Simulation summary

Q: What does r2SCAN+rVV10 give for P1 Pb6 Sn1 Te6 (space group P1, No. 1) (distant pair) (remark: doubtful: it includes the strain energy of another functional's geometry)?
A: The pair interaction energy (negative = attractive) is 0.148 eV.